Simulation summary

1. a-HfO2 on a-In2O3, added S atom (bonded to 1 O at 1.64 Å, 1 In at 2.69 Å and 2 Hf at 2.71 to 2.74 Å; 2.6 Å into the amorphous HfO2 from the interface) at an O vacancy with added S (charge +2; 2.6 Å into the amorphous HfO2 from the interface) in a stack: r2SCAN ΔSCF on HSE06 geometries (remark: atoms' shifts narrowly missed their lab check; one small model of the interface; includes a wider rearrangement of the stack) core-level S 2p3/2 binding energy (from the valence band maximum of amorphous In2O3, calibrated to one measured line) 161.58 eV
2. amorphous HfO2 bearing 6.7 OH groups per square nanometer, S atom (in a molecule with no bond to the surface; bonded to 3 O and C) of intact adsorbed MeSO3H, coverage 0.84 per nm²: r2SCAN ΔSCF on r2SCAN+rVV10 geometries (remark: its lab check passed, but had no case like this; one small patch, and a learned potential made the glass; at best metastable, as a reacted form is lower) core-level S 2p3/2 binding energy (from the vacuum level of the adsorbate-free surface, calibrated to one measured line) 173.29 eV
3. (0001) surface of α-quartz (SiO2) with 9.7 geminal silanol groups per nm², S atom (bonded to O and Si of the surface) of reacted atomic S (turned into HOS (with OH from the slab, on Si)), coverage 0.70 per nm²: PBEsol ΔSCF on r2SCAN+rVV10 geometries (remark: its lab check passed, but had no case like this; other products may be lower) core-level S 2p3/2 binding energy (from the vacuum level of the adsorbate-free surface, calibrated to one measured line) 169.51 eV
4. bare Cu(111), S atom (bonded to C and S, and to Cu of the surface; one of 2 alike) of intact adsorbed Me2S2, coverage 1.14 per nm²: r2SCAN ΔSCF on r2SCAN+rVV10 geometries (remark: its lab check passed, but had no case like this; at best metastable, as a reacted form is lower) core-level S 2p3/2 binding energy (from the Fermi level, calibrated to one measured line) 163.51 eV